First-principles data

Hf6CoZn2 (space group P-62m, hexagonal), Nb substituting for Hf (Nb_Hf) (13-fold site), 5.56% Nb doping / r2SCAN / electronic density of states near the Fermi level (within about 0.4 eV): 1.047 states/eV per atom
YIr2P2 (100) (space group P4/nmm, tetragonal), 8.2-Å-thick slab / TASK / electronic density of states near the Fermi level (within about 0.2 eV): 0.293 states/eV per atom
Ca2Rh4InSb3 (space group C222, orthorhombic), Pb substituting for Sb (Pb_Sb) (4-fold site), site fraction 1/9 / HSE06 / electronic density of states near the Fermi level (within about 0.4 eV): 0.460 states/eV per atom
ordered Cd0.25Hg0.75Se (space group Pmn2_1, orthorhombic), Sb substituting for Hg (Sb_Hg) (site 2 of 2), 16.7% Sb doping / r2SCAN+D3(BJ) / theoretical largest spacing between adjacent energy levels near the Fermi level: 0.716 eV / theoretical energy gap between occupied and unoccupied states: 0.000 eV
TiPd4Ni3Ge4 (space group P-42m), (001) surface, 6.4 Å film / MACE-MPA-0 (machine-learned potential) / γ_surf: 0.87 J/m²
Cu2CdSiS2Te2 (110) (space group Fmm2, orthorhombic), 5.8-Å-thick slab / PBEsol / γ_surf: 0.35 J/m²
WNiSi (space group Pnma, orthorhombic) / BEEF-vdW (remark: doubtful: it includes the strain energy of another functional's geometry) / formation energy from the elements: -0.34 eV atom⁻¹
Nb3ReSe8, Bi substituting for Nb (site 3 of 3) in a sheet, 1 in 9 / HSE06 (remark: doubtful) / energy of substitution: 3.96 eV
wolframite-type nickel(II) molybdate (space group P2/c, monoclinic), Ta substituting for Mo (Ta_Mo), site fraction 1/4 / PBEsol / largest local magnetic moment (spin contribution): 1.345 μB
Ta2NbO6 (space group P4_2/mnm, tetragonal) / r2SCAN+D3(BJ) / theoretical electronic band gap: 0.00 eV
KRbLiHgF6 (space group F-43m) / LDA / formation energy from the elements: -2.54 eV atom⁻¹
zirconium trisulphide (space group P2_1/m, monoclinic), Co substituting for S (Co_S) (site 1 of 3), site fraction 1/24 / rVV10 / energy of substitution: 1.78 eV
Sr2PdIn2 (010) (space group C2/m, monoclinic), 8.8-Å-thick slab / LDA (remark: doubtful: it includes the strain energy of another functional's geometry) / γ_surf: 0.91 J/m²
Au3Sn4 (space group C2/m) / r2SCAN / volume per atom: 24.0 A^3/atom
ordered Cd0.75Hg0.25Te (space group Amm2, orthorhombic) / PBEsol / density ρ: 6.004 g/cm^3 / average nearest-neighbor distance: 2.792 Å / cell parameter a: 4.615 Å / length of lattice vector b: 11.19 Å / lattice constant c: 11.23 Å / average distance between Cd and its 4 nearest neighbours: 2.820 Å
V3PtS7Te (space group R3m) / PBEsol / electronic density of states near the Fermi level (within about 0.4 eV): 0.613 states/eV per atom / spin polarization near EF: 4.61 % / largest local magnetic moment (spin contribution): 0.742 μB
VNi3, (10-10) film, about 8 Å thick, with Pd for the outermost Ni / HSE06 / theoretical electronic band gap: 0.00 eV
L12 Pt3In, Bi substituting for In (Bi_In), site fraction 1/8 / PBEsol / energy of substitution: 1.03 eV
ZrTa2WC4 (space group I-4m2, tetragonal) / vdW-DF2 / electronic density of states near the Fermi level (within about 0.4 eV): 0.374 states/eV per atom
CsAuSe2S (space group C2/c, monoclinic), neutral S vacancy (V_S), calculated in a cell of 30 atoms / HSEsol / theoretical largest spacing between adjacent energy levels near the Fermi level: 1.959 eV / theoretical energy gap between occupied and unoccupied states: 1.959 eV
Fr2HgF6 (space group Fm-3m, cubic), neutral Fr vacancy (V_Fr), 36-site supercell, all Δμ = 0 relative to the elemental phases / HSE06 (remark: doubtful: it includes the strain energy of another functional's geometry) / formation energy E_f: 6.24 eV
HfTiS4 (space group P21) / r2SCAN / volume per atom: 19.0 A^3/atom
TiRuO3 (010) (space group P2_1/m, monoclinic), 11.0-Å-thick slab / PBEsol+U / conduction band minimum below the vacuum level: 3.75 eV
Al3BNP3 (space group Cm, monoclinic) / PBEsol / formation energy from the elements: -0.42 eV atom⁻¹